With r²SCAN+rVV10, we obtain for the bilayer with ZrS2 below and HfSSe above, AbC AcB stacking, HfSSe layered Se-Hf-S from the bottom (stacking notation starts at the bottom, capitals mark anions, common in-plane lattice imposed on the layers) (remark: not checked against measurements) a d_int (distance between the layers' facing atomic planes) of 3.126 Å, an electrostatic potential of the top vacuum region relative to the bottom one of 113.0 mV, an interlayer shear mode of rigid layers of 15.2 cm-1, an out-of-plane rigid-layer mode frequency of 34.1 cm-1 and an areal density of electrons transferred from the bottom to the top layer of -1.86 ×10¹² cm⁻².
Calculations on bilayer ZnI2 with CdI2-type layers stacked antiparallel in AbC AcB order (site letters run upward through the stack, cations lowercase and anions uppercase) with rev-vdW-DF2 (remark: not checked against measurements; sensitive to the choice of valence shells) yield a d_int (distance between the layers' facing atomic planes) of 3.494 Å.
Calculations on the bilayer with HfS2 below and HfSSe above, AbC AcB stacking, HfSSe layered Se-Hf-S from the bottom (stacking notation starts at the bottom, capitals mark anions, common in-plane lattice imposed on the layers) with r²SCAN+rVV10 (remark: not checked against measurements) yield a d_int (distance between the layers' facing atomic planes) of 3.147 Å, an electrostatic potential of the top vacuum region relative to the bottom one of 76.9 mV, an interlayer shear mode of rigid layers of 13.2 cm-1, an out-of-plane rigid-layer mode frequency of 29.6 cm-1 and an areal density of electrons transferred from the bottom to the top layer of -1.16 ×10¹² cm⁻².
Calculations on a bilayer of SnSSe (S-Sn-Se from the bottom) on SnSe2 in AbC AbC stacking (sites lettered from the bottom, anions in capitals, strained to a common lattice) with DFT-LDA (remark: not checked against measurements) yield a d_int (distance between the layers' facing atomic planes) of 2.666 Å, an electrostatic potential of the top vacuum region relative to the bottom one of 124.0 mV, an interlayer shear mode of rigid layers of 23.4 cm-1 and an out-of-plane rigid-layer mode frequency of 29.9 cm-1.
With DFT-LDA, we obtain for an AbbA BcA SnSSe/GaSe bilayer, SnSSe on top with its S plane facing GaSe, then Sn, then Se (stacking notation starts at the bottom, capitals mark anions, common in-plane lattice imposed on the layers) (remark: not checked against measurements) a d_int (distance between the layers' facing atomic planes) of 2.894 Å, an electrostatic potential of the top vacuum region relative to the bottom one of 98.3 mV, an interlayer shear mode of rigid layers of 17.9 cm-1 and an out-of-plane rigid-layer mode frequency of 29.2 cm-1.
With r²SCAN+rVV10, we obtain for a stack of two identically oriented WSi2N4 monolayers in the AbBcBbA BcCaCcB arrangement (vertical pressure P_z = 8 GPa, site labels in bottom-up order, uppercase anions) (remark: not checked against measurements) a d_int (distance between the layers' facing atomic planes) of 2.600 Å, an electrostatic potential of the top vacuum region relative to the bottom one of 339.4 mV, an interlayer shear mode of rigid layers of 26.9 cm-1, an out-of-plane rigid-layer mode frequency of 53.2 cm-1, an electrostatic potential offset Δφ of the upper layer relative to the lower (averaged over atomic positions) of 330.9 mV and an areal density of electrons transferred from the bottom to the top layer of -8.13 ×10¹² cm⁻².
Calculations on the bilayer with HfSe2 below and ZrSSe above, AbC AcB stacking, ZrSSe layered Se-Zr-S from the bottom (stacking notation starts at the bottom, capitals mark anions, common in-plane lattice imposed on the layers) with r²SCAN+rVV10 (remark: not checked against measurements) yield a d_int (distance between the layers' facing atomic planes) of 3.186 Å, an electrostatic potential of the top vacuum region relative to the bottom one of 110.0 mV, an interlayer shear mode of rigid layers of 13.4 cm-1, an out-of-plane rigid-layer mode frequency of 30.3 cm-1 and an areal density of electrons transferred from the bottom to the top layer of -0.68 ×10¹² cm⁻².
With r²SCAN+rVV10, we obtain for a bilayer of α-In2Se3-type Ga2Te3 (fourfold side up) on α-In2Se3-type Ga2Te3 (fourfold side down) in AbBcA BcAaB stacking (site letters run upward through the stack, cations lowercase and anions uppercase) (remark: not checked against measurements; a layer's own planes slip at some shifts, so it may keep its form only by symmetry) a d_int (distance between the layers' facing atomic planes) of 3.296 Å, an interlayer shear mode of rigid layers of 12.5 cm-1 and an out-of-plane rigid-layer mode frequency of 18.4 cm-1.
Calculations on an untwisted (0°) GaS bilayer with AbbA BccB interlayer registry (biaxial strain ε = -4%, site order: bottom to top, uppercase = anion) with r²SCAN+rVV10 (remark: not checked against measurements) yield a d_int (distance between the layers' facing atomic planes) of 3.239 Å, an electrostatic potential of the top vacuum region relative to the bottom one of -12.3 mV, an interlayer shear mode of rigid layers of 14.7 cm-1, an out-of-plane rigid-layer mode frequency of 29.3 cm-1, an electrostatic potential offset Δφ of the upper layer relative to the lower (averaged over atomic positions) of -12.4 mV and an areal density of electrons transferred from the bottom to the top layer of 0.45 ×10¹² cm⁻².
With DFT-LDA, we obtain for the WSSe/WSSe bilayer (AbA BcB, bottom layer S-W-Se, top layer Se-W-S, both read upward) (vertical pressure P_z = 1 GPa, site labels in bottom-up order, uppercase anions) (remark: not checked against measurements) a d_int (distance between the layers' facing atomic planes) of 3.018 Å, an electrostatic potential of the top vacuum region relative to the bottom one of -63.0 mV, an interlayer shear mode of rigid layers of 19.9 cm-1, an out-of-plane rigid-layer mode frequency of 32.2 cm-1, a splitting between the two highest valence bands at K of 84 meV and an electrostatic potential offset Δφ of the upper layer relative to the lower (averaged over atomic positions) of -59.0 mV.
With r²SCAN+rVV10, we obtain for an antiparallel bilayer of GaSe-type AlSe on PtSe2 in AbC AccA stacking (sites lettered from the bottom, anions in capitals, strained to a common lattice) (remark: not checked against measurements) a d_int (distance between the layers' facing atomic planes) of 3.212 Å, an electrostatic potential of the top vacuum region relative to the bottom one of 232.5 mV, an interlayer shear mode of rigid layers of 15.0 cm-1, an out-of-plane rigid-layer mode frequency of 26.5 cm-1 and an areal density of electrons transferred from the bottom to the top layer of -6.59 ×10¹² cm⁻².
Calculations on an antiparallel-stacked AlSe bilayer (GaSe structure) in AbbA/BaaB stacking (site letters run upward through the stack, cations lowercase and anions uppercase) with rev-vdW-DF2 (remark: not checked against measurements; sensitive to the choice of valence shells) yield a d_int (distance between the layers' facing atomic planes) of 3.299 Å.
Calculations on the bilayer with PtSe2 below and PtSSe above, AbC AcB stacking, PtSSe layered S-Pt-Se from the bottom (stacking notation starts at the bottom, capitals mark anions, common in-plane lattice imposed on the layers) with DFT-LDA (remark: not checked against measurements) yield a d_int (distance between the layers' facing atomic planes) of 2.615 Å, an electrostatic potential of the top vacuum region relative to the bottom one of 534.1 mV, an interlayer shear mode of rigid layers of 19.6 cm-1 and an out-of-plane rigid-layer mode frequency of 32.3 cm-1.
Calculations on a bilayer of α-In2Se3-type In2S3 (fourfold side up) on α-In2Se3-type In2S3 (fourfold side down) in AbBcA BaCcB stacking (under a vertical pressure of 8 GPa, sites lettered from the bottom, anions in capitals) with optB86b-vdW (remark: not checked against measurements; a layer's own planes slip at some shifts, so it may keep its form only by symmetry) yield a d_int (distance between the layers' facing atomic planes) of 2.267 Å, an electrostatic potential of the top vacuum region relative to the bottom one of 29.6 mV, an interlayer shear mode of rigid layers of 33.4 cm-1, an out-of-plane rigid-layer mode frequency of 55.6 cm-1 and an electrostatic potential offset Δφ of the upper layer relative to the lower (averaged over atomic positions) of 27.8 mV.
With rev-vdW-DF2, we obtain for a bilayer of GaSe-type Ga2SSe (Se-Ga-Ga-S from the bottom) on PtSe2 in AbC AccA stacking (stacking notation starts at the bottom, capitals mark anions, common in-plane lattice imposed on the layers) (remark: not checked against measurements; sensitive to the choice of valence shells) a d_int (distance between the layers' facing atomic planes) of 3.072 Å.
Calculations on an antiparallel-stacked AlS bilayer (GaSe structure) in AbbA/BaaB stacking (site letters run upward through the stack, cations lowercase and anions uppercase) with r²SCAN+rVV10 yield a d_int (distance between the layers' facing atomic planes) of 3.275 Å, an interlayer shear mode of rigid layers of 19.3 cm-1 and an out-of-plane rigid-layer mode frequency of 39.4 cm-1.
With rev-vdW-DF2, we obtain for monolayer GaSe-type AlS on a polar monolayer of α-In2Se3-type Ga2S3 (1×1 on 1×1 cells, the polar layer strained to fit, the polar layer's dipole away from GaSe-type AlS, which lies on its sixfold side) (remark: not checked against measurements) a d_int (distance between the layers' facing atomic planes) of 3.120 Å and an electrostatic potential difference (top vacuum minus bottom vacuum) of -1.376 V.
With r²SCAN+rVV10, we obtain for SnSSe (Se-Sn-S from the top) on ZrSe2 in the AbC AbC stacking (stacking notation starts at the bottom, capitals mark anions, common in-plane lattice imposed on the layers) (remark: not checked against measurements) a d_int (distance between the layers' facing atomic planes) of 3.005 Å, an electrostatic potential of the top vacuum region relative to the bottom one of 237.8 mV, an interlayer shear mode of rigid layers of 18.0 cm-1, an out-of-plane rigid-layer mode frequency of 30.5 cm-1 and an areal density of electrons transferred from the bottom to the top layer of 2.82 ×10¹² cm⁻².
With DFT-LDA, we obtain for a bilayer of GaSe-type Ga2SeTe (Te-Ga-Ga-Se from the bottom) on ZrSe2 in AbC AccA stacking (stacking notation starts at the bottom, capitals mark anions, common in-plane lattice imposed on the layers) (remark: not checked against measurements; rough, as the gap is nearly or fully closed) a d_int (distance between the layers' facing atomic planes) of 3.032 Å, an electrostatic potential of the top vacuum region relative to the bottom one of 146.6 mV, an interlayer shear mode of rigid layers of 17.1 cm-1 and an out-of-plane rigid-layer mode frequency of 32.2 cm-1.
With optB86b-vdW, we obtain for a bilayer of ZrSSe (S-Zr-Se from the bottom) on ZrSSe (Se-Zr-S from the bottom) in AcB CbA stacking (site letters run upward through the stack, cations lowercase and anions uppercase) (remark: not checked against measurements; sensitive to the choice of valence shells) a d_int (distance between the layers' facing atomic planes) of 3.070 Å.
Calculations on a bilayer of α-In2Se3-type Al2Se3 (fourfold side down) in AbBcA BcCaB stacking (site letters run upward through the stack, cations lowercase and anions uppercase) with DFT-LDA (remark: not checked against measurements; rough, as the gap is nearly or fully closed) yield a d_int (distance between the layers' facing atomic planes) of 3.132 Å, an electrostatic potential of the top vacuum region relative to the bottom one of -3255.7 mV, an interlayer shear mode of rigid layers of 14.4 cm-1 and an out-of-plane rigid-layer mode frequency of 25.2 cm-1.
Calculations on a bilayer of GaSe-type Ga2SSe (S-Ga-Ga-Se from the bottom) in AbbA BaaB stacking (sites lettered from the bottom, anions in capitals) with rev-vdW-DF2 (remark: not checked against measurements; sensitive to the choice of valence shells) yield a d_int (distance between the layers' facing atomic planes) of 3.210 Å.
Calculations on a bilayer of GaSe-type GaInS2 (S-Ga-In-S from the bottom) on ZrS2 in AbC AccA stacking (stacking notation starts at the bottom, capitals mark anions, common in-plane lattice imposed on the layers) with r²SCAN+rVV10 (remark: not checked against measurements) yield a d_int (distance between the layers' facing atomic planes) of 3.086 Å, an electrostatic potential of the top vacuum region relative to the bottom one of -406.0 mV, an interlayer shear mode of rigid layers of 17.1 cm-1, an out-of-plane rigid-layer mode frequency of 34.1 cm-1 and an areal density of electrons transferred from the bottom to the top layer of -0.89 ×10¹² cm⁻².
Calculations on the bilayer with HfS2 below and PtSSe above, AbC AcB stacking, PtSSe layered Se-Pt-S from the bottom (stacking notation starts at the bottom, capitals mark anions, common in-plane lattice imposed on the layers) with r²SCAN+rVV10 (remark: not checked against measurements) yield a d_int (distance between the layers' facing atomic planes) of 3.114 Å, an electrostatic potential of the top vacuum region relative to the bottom one of -732.4 mV, an interlayer shear mode of rigid layers of 15.0 cm-1, an out-of-plane rigid-layer mode frequency of 29.2 cm-1 and an areal density of electrons transferred from the bottom to the top layer of -0.29 ×10¹² cm⁻².